Q: What does r²SCAN on HSE06 geometries give for the complex formed by a F-on-O substitution and a Sr-on-Hf substitution in m-hafnium oxide (charge 0, spin 1/2, on the O site with 3 Hf at a mean 2.08 Å, about C1 symmetry, nucleus: O with 2 Hf at 2.03 to 2.10 Å, 1 O at 2.09 Å and 1 Sr at 2.37 Å, with the most spin) (remark: this charge is never the stable one; in a test radical the isotropic part was over 25% off the all-electron value)?
A: The isotropic ¹⁷O hyperfine constant A_iso is -82.6 MHz and the anisotropic part b of the ¹⁷O hyperfine interaction (A∥ = a_iso + 2b) is -86.9 MHz.

Q: What does GGA-PBEsol give for the band of the Si-O stretch of OH bonded to Si (the higher in wavenumber of 2 such; one mode per cell) at the reacting site after the step O-Ru(EtCp)* + N2H4 → O-Ru(NHNH2)* + EtCpH (earlier: Ru(EtCp)(dmpd) binds at O-H and loses dmpd as Hdmpd; dmpd = 2,4-dimethylpentadienyl) on α-cristobalite SiO2(101) with 4.9 single silanols per nm² (1.6 nm² cell) (remark: not checked against measurements; the product may have lower forms)?
A: The integrated IR absorption intensity per cell, polarised along the surface normal is 4.5 km/mol.

Task: estimate the LAK on r²SCAN geometries result for an In atom (bonded to 4 O; 2.80 Å from the defect) at interstitial H (charge -1; as a hydroxyl; nearest metals Zn at 2.3 Å, Zn at 2.4 Å, Zn at 2.4 Å, In at 2.7 Å and Zn at 2.8 Å) in amorphous In-Zn oxide (In:Zn = 1:3) (remark: such values missed their lab check, which had only other elements; a learned potential made the glass; it may ionize in a larger cell; metals trap two of the electrons, and in HSE06 such forms are almost never as stable as charge +1; includes a lasting rearrangement of the glass; the sign means little, as η is near 1).
Answer: ¹¹⁵In nuclear quadrupole coupling constant (C_Q) -159 MHz

Q: What does HSE give for an As atom on the Si site of a Si dangling bond backed by three N, near the interface of Si3N4 on the polar faces of GaN (a-Si3N4/GaN(000-1) N-face, interface 2, 5.1 Å into the a-Si3N4) (remark: one site in one model)?
A: The net spin polarization N↑ − N↓ in charge state -1 is 1 Bohr magnetons, the length of the shortest bond formed by the As atom, with N, charge state -1 is 1.839 angstrom, the IAO charge on the arsenic atom (q = -1) is 0.65 e and the highest Hirshfeld atomic spin density, on As, q = -1 is 0.56 Bohr magnetons.

Task: estimate the r²SCAN+rVV10 result for perovskite BaTiO3 with 1 La for Ba and 1 Li for Ba in 8 formula units (lowest arrangement found, stress-free, space group P4mm) (remark: not checked against measurements).
Answer: average distance from Ti to its bonded neighbors 1.950 angstrom, shortest bond distance involving titanium 1.818 angstrom, effective number of nearest neighbors around Ti 5.4, Δr_max(Ti) from the ideal site 0.22 angstrom and Δr_max(O) from the ideal site 0.15 angstrom

Task: estimate the r²SCAN ΔSCF on r²SCAN+rVV10 geometries result for a surface O atom (bonded to 2 H and Zn; donating an H bond to O; 0.6 Å above the adsorbate-free surface's top heavy atom) beside intact adsorbed BCl3 on hydroxylated wurtzite ZnO(0001), with 5.6 bridging OH per nm² (coverage 0.92 per nm²) (remark: its lab check passed, but had no case like this; the slab has an unscreened polarization field; the slab's own field lowers the top's lines by roughly 0.2 eV against the substrate's; at best metastable, as a reacted form is lower; a bond of the surface opens).
Answer: O 1s binding energy (referenced to the vacuum level of the adsorbate-free surface, calibrated to one measured line) 536.17 eV, O 1s core-level shift with respect to the substrate line 2.89 eV and O 1s initial-state shift vs. the substrate line 1.00 eV

Q: What does r²SCAN+rVV10 give for the reaction O-H* + O-Ga(OH)2* → (O)2Ga(OH)* + H2O (condensation; following O-H* + GaMe3 → O-GaMe2* + CH4 and then O-GaMe2* + H2O → O-GaMe(OH)* + CH4 and then O-GaMe(OH)* + H2O → O-Ga(OH)2* + CH4; the grafted Ga is bonded to one O and one OH of the surface) on hydroxylated β-Ga2O3(010) with a terminal-OH coverage of 5.8 per nm² and a bridging-OH coverage of 5.8 per nm² (periodic surface cell, 1.37 nm²) (remark: may be largely strain)?
A: The formed Ga-O bond length in the final state (FS) is 1.84 angstrom.

Task: estimate the ωB97X-D3(BJ) result for the reactant complex of the gas-phase ligand exchange Ti(CH3)Cl3 + Al(C2H5)3 → Ti(C2H5)Cl3 + Al(C2H5)2(CH3) (singlet).
Answer: Al–C separation for the bond created by the reaction 3.93 angstrom and Mayer bond order (MBO) of the Al–C bond created during the reaction 0.00

Q: What does HSE give for an Y-on-Zr substitution in zircon-type ZrSiO4 (charge +1, spin 1, about C1 symmetry, nucleus: O with 1 Si at 1.66 Å and 2 Zr at 2.13 to 2.81 Å, 5.08 Å from the atom with the most spin)?
A: The spin-up minus spin-down p occupation in the atom's PAW sphere is 0.475 electrons.

Q: What does ωB97X-D3(BJ) give for the reactant complex of the gas-phase protolysis YCp3 + N2H4 → Y(NH2NH)Cp2 + CpH (multiplicity: singlet)?
A: The H–C separation for the bond created by the reaction is 2.60 angstrom and the Mayer bond order (MBO) of the H–C bond created during the reaction is 0.00.

Q: What does DD-PBE0 on HSE06 geometries give for a Ni-on-Zr substitution in monoclinic zirconia [P21/c] (charge -1, spin 1/2, about C1 symmetry, nucleus: Ni with 6 O at 1.86 to 2.19 Å, part of the defect and with the most spin) (remark: transition-metal guests' couplings missed their lab check; the orbital term is left out, and may be large)?
A: The dipolar hyperfine parameter T for ⁶¹Ni (A_∥ = A_iso + 2T) is -67.2 MHz.

Task: estimate the HSE06 on r²SCAN geometries result for an In atom (bonded to 5 O; 3.42 Å from the defect) at an O vacancy holding one H (charge -1; as H on metal; the missing O was bonded to 2 In and 1 Ga; nearest metals In at 1.6 Å, Ga at 1.8 Å, In at 2.5 Å, Ga at 3.1 Å and Ga at 3.3 Å) in a-In-Ga-O (cation ratio In:Ga = 1:2) (remark: such values missed their lab check, which had only other elements; a learned potential made the glass; metals trap two of the electrons, and in HSE06 such forms are almost never as stable as charge +1).
Answer: ¹¹⁵In nuclear quadrupole coupling constant (C_Q) -236 MHz

Q: What does HSE06 on r²SCAN geometries give for an In atom (bonded to 5 O; 2.45 Å from the defect) at an O vacancy (charge 0; the missing O was bonded to 4 In; nearest metals In at 1.9 Å, In at 2.0 Å, In at 2.4 Å, In at 2.5 Å and In at 3.6 Å) in amorphous In2O3 (remark: such values missed their lab check, which had only other elements; a learned potential made the glass; it may ionize in a larger cell)?
A: The ¹¹⁵In nuclear quadrupole coupling constant (C_Q) is 188 MHz.

Q: What does rev-vdW-DF2 give for the reaction HCOOH* → COOH* + H* on Mo(321) precovered with 2.4 (Cp) per nm² (1.67 nm² cell) (remark: the layer has a lower arrangement that the search missed; the barrier may be far too high, as the path may not begin at the reactant's lowest pose)?
A: The length of the breaking C-H bond in the transition state is 1.39 angstrom, the magnitude of the TS imaginary frequency with the slab atoms held fixed is 513 cm^-1, the net Bader charge of the adsorbate at the transition state is -0.94 e and the ZPE correction to the forward barrier is -0.09 eV.

Task: estimate the r²SCAN molecular dynamics result for one impact of a neutral 50 eV Ar atom on adsorbate-free Cu(111) (polar angle of incidence 75°, impact parameters of 1.68 Å and 0.98 Å with respect to two first-layer Cu atoms, surface temperature 0 K, depth counted downward from the top host atom) (remark: one trajectory, not a mean).
Answer: increase in potential energy at t = 0.8 fs -0.03 eV, increase in potential energy at t = 5 fs -0.03 eV, increase in potential energy at t = 9.2 fs -0.03 eV, increase in potential energy at t = 13.4 fs -0.03 eV, increase in potential energy at t = 17.6 fs -0.02 eV and increase in potential energy at t = 21.8 fs 0.00 eV

Task: estimate the result of a mean-field microkinetic model on rev-vdW-DF2 (worse than guessing on published processes) for thermal atomic layer deposition of Ir by sequential exposure of Ir(211) to (η⁵-C₅H₄Et)Ir(η⁴-1,3-C₆H₈) and H2O (doses: 10 Pa for 2 s then 100 Pa for 10 s, with 5 s purges, chd: 1,3-cyclohexadiene) (remark: this model missed its lab check; every site acts as a step edge in the model; the precursor already loosens a ligand as it lands; the model has no sink for the precursor's carbon, so any that stays limits growth; no sign that the precursor is stable; the precursor may go on decomposing, so the real window may end far lower; the film may be impure; by-products leave only because the model's crowding weakens their binding).
Answer: upper edge of the ALD window within the scanned range of 50 to 400 °C 400 °C

Q: What does r²SCAN+rVV10 give for the reaction O-H* + BEt3 → O-BEt2* + C2H6 (first ligand exchange) on hydroxylated α-Al2O3(0001) slab carrying 15.3 bridging OH groups per square nanometre (slab area 1.37 nm² per cell) (remark: not checked against measurements)?
A: The energy change on reactant adsorption (adsorbed minus separated) is -0.80 eV and the reaction energy from separated reactants to separated products at the most favorable site found is -1.31 eV.

Task: estimate the HSE06 on r²SCAN geometries result for an O atom (bonded to 1 In and 2 Ga; 3.24 Å from the defect) at an O vacancy (charge 0; the missing O was bonded to 2 Ga and 1 Zn; nearest metals Ga at 1.6 Å, Ga at 1.7 Å, Zn at 2.7 Å, Ga at 3.4 Å and Zn at 3.5 Å) in amorphous multicomponent oxide with In, Ga and Zn cations in a mole ratio of 2:3:1 (remark: such values missed their lab check; a learned potential made the glass).
Answer: oxygen-17 quadrupolar coupling C_Q 4.36 MHz

Task: estimate the r²SCAN result for Ca migration by the vacancy mechanism in RuSi [Pm-3m] (on Ru's site, paired with a vacancy of Ru) (remark: this method missed its lab check; may not be converged with the cell's size; an upper bound).
Answer: activation energy for diffusion with a frozen-in vacancy concentration 2.92 eV

Task: estimate the r²SCAN+rVV10 result for one triplet O2 molecule in a-GeS2 (at rest in the lowest-energy site of one cell, centered 3.28 Å from the nearest atom of the pristine glass, shortest contact O–S 3.15 Å) (remark: a learned potential made the glass; the search can miss sites where the gas takes an electron or reacts).
Answer: q_Bader(molecule) -0.04 e, spin moment on the molecule normalized to the free-molecule value 0.99, length of the intramolecular bond (r_intra) 1.225 angstrom, largest atomic displacement u_max (glass atoms only) 0.05 angstrom and strain energy of the glass network 0.00 eV

Q: What does HSE give for the complex formed by a C-on-N substitution and a Mg-on-B substitution in BN (boron nitride) [F-43m] (charge -1, spin 1/2, about C3v symmetry, nucleus: N with 3 B at 1.50 Å and 1 Mg at 1.83 Å, 3.04 Å from the atom with the most spin, mean of 3 alike)?
A: The spin-up minus spin-down p occupation in the atom's PAW sphere is 0.009 electrons.

Task: estimate the PBEsol ΔSCF on r²SCAN+rVV10 geometries result for a C atom (bonded to 3 H and C) of intact adsorbed Pt(MeCp)Me3 on bare (100)-oriented germanium surface with asymmetric dimers in a primitive (2×2) pattern (coverage = 0.78/nm2) (remark: its lab check passed, but had no case like this; partly dissociated, with a bond stretched by over 18%; at best metastable, as a reacted form is lower).
Answer: C 1s binding energy (referenced to the vacuum level of the adsorbate-free surface, calibrated to one measured line) 289.74 eV

Q: What does r²SCAN give for the 13 non-hydroxyl O atoms (those within 4 Å of the defect) at interstitial H (charge +1; as a hydroxyl; nearest metals Ga at 2.5 Å, Zn at 2.5 Å, Zn at 2.6 Å, In at 2.8 Å and Ga at 3.0 Å) in amorphous multicomponent oxide with In, Ga and Zn cations in a mole ratio of 1:2:1 (remark: not checked against measurements; a learned potential made the glass; without the cell's charged background, about 0.2 eV higher per unit of positive charge)?
A: The average O 1s XPS binding-energy shift (initial-state approximation, referenced to the same atoms without the defect) is -0.01 eV.

Q: What does B3LYP-D4/C-PCM give for the second activated complex formed as water breaks the Ge–Si bond of GeH2(SiH3)-SiH3 (a cluster mimicking SiGe) in an aqueous medium (4 further explicit waters, in pure water, direct path with no adduct; at this point: Ge-O breaks and H transfer)?
A: The Ge(central)–Si(leaving) bond length is 4.146 angstrom and the magnitude of the imaginary vibrational frequency is 272 cm^-1.

Q: What does HSE give for the complex formed by a B-on-Al substitution and a Ca-on-Al substitution in AlN (aluminum nitride) (charge 0, spin 1/2, about Cs symmetry, nucleus: Al with 4 N at 1.88 to 1.90 Å, 4.59 Å from the atom with the most spin, mean of 2 alike) (remark: the isotropic part lacks core polarization)?
A: The isotropic ²⁷Al HFCC is 3.23 MHz and the b(²⁷Al) = (A_∥ − A_iso)/2 is 1.14 MHz.

Task: estimate the HSE06 on r²SCAN geometries result for an O atom (bonded to 1 In and 2 Ga; 3.73 Å from the defect) at an O vacancy holding one H (charge -1; as H on metal; the missing O was bonded to 1 In, 1 Ga and 1 Zn; nearest metals In at 1.9 Å, Ga at 2.0 Å, Zn at 2.4 Å, In at 2.5 Å and Ga at 3.0 Å) in amorphous In-Ga-Zn oxide (In:Ga:Zn = 3:2:1) (remark: such values missed their lab check; a learned potential made the glass; it may ionize in a larger cell; metals trap two of the electrons, and in HSE06 such forms are almost never as stable as charge +1; includes a lasting rearrangement of the glass).
Answer: oxygen-17 quadrupolar coupling C_Q 5.44 MHz

Task: estimate the DD-r²SCAN result for Sc at a substitutional site in diamond (carbon) (total magnetic moment 1 μB for q = 0 and 0 μB for q = -1) (remark: a lower electronic state was found; such values missed their lab check).
Answer: emission FWHM at 0 K for electron capture in charge state 0 0.22 eV and PL band width W(0 K) for hole capture by the -1 state 0.20 eV

Task: estimate the r²SCAN+rVV10 on r²SCAN geometries result for an extra Ni atom in amorphous GeS2 (charge +1, Fermi level at mid-gap, mean over cells' lowest sites) (remark: not checked against measurements; a learned potential made the glass; the guest binds to a flaw of the glass in some cells; charge or spin leaves the guest in some cells).
Answer: solution energy with bulk nickel as the reference state 0.36 eV and solution energy referenced to the isolated Ni atom -4.48 eV

Q: What does spin-polarized r²SCAN+rVV10 on geometries relaxed without spin give for a short-circuited RuO2(100)/ZrO2(001)/RuO2(100) capacitor with O-terminated electrodes and monoclinic P21/c ZrO2 (8 cation planes thick, clamped to the polar phase's lattice, twofold axis a along the polar phase's long axis, rutile RuO2 strained to fit the film, abrupt single-domain model) (remark: the same calculation in HSE06 missed its lab check; an electrode reconstructed)?
A: The (φ_n,top + φ_n,bottom)/2 is 2.52 eV and the valence band offset to the electrode Fermi level, averaged over both interfaces is 1.67 eV.

Task: estimate the HSE06 on r²SCAN geometries result for 4H-SiC (space group P6₃mc) with 1.56% of the C atoms replaced by Cd (7.6×10²⁰ cm⁻³) (neutral dopant in a periodic supercell, hexagonal site with 4 Si neighbors, undoped r2SCAN lattice parameters, 3m site symmetry, without SOC) (remark: not checked against measurements).
Answer: dopant scattering strength for holes 0.14 eV from the band edge at scattering vector 0.59 Å⁻¹, as rms matrix element times cell volume 97 eV Å³

Q: What does RPBE-D3//r²SCAN+rVV10 give for the N adatom on clean rutile GeO2(110) (adsorbate loading of 0.93 per nm²) (remark: not checked against measurements; depends on the slab's thickness)?
A: The E_ad (negative values indicate attraction to the surface) is -1.28 eV and the E_ad referenced to 0.5 N2 is 3.78 eV.

Task: estimate the r²SCAN result for diffusion of the pair of substitutional Mg and a vacancy on Si sites along the (211) twin boundary in C11b MoSi2 (remark: not checked against measurements; may be too low, as the bulk's cell is small).
Answer: point-defect segregation energy from bulk MoSi2 (negative if exothermic) -2.79 eV